Calculated properties

Within DFT-HSE06, a (11-20) slab of MgTi2C [P63/mmc] (7.7 Å film) is found to have a density of states within about 0.2 eV of the Fermi energy of 0.525 states/eV per atom.